Computed values

In3NSb2 (P3m1) by PBEsol => ρ_calc 6.050 g cm⁻³, ⟨d_NN⟩ 2.495 angstrom, cell parameter a 4.205 angstrom, c-axis length 10.79 angstrom, average distance from the N site to its 4 nearest neighbors 2.385 angstrom
SnC2SiO8 (Immm) by PBEsol => ρ_calc 4.537 g cm⁻³, ⟨d_NN⟩ 1.483 angstrom, cell parameter a 4.931 angstrom, b-axis length 6.335 angstrom, c-axis length 7.001 angstrom, average distance from the C site to its 6 nearest neighbors 1.801 angstrom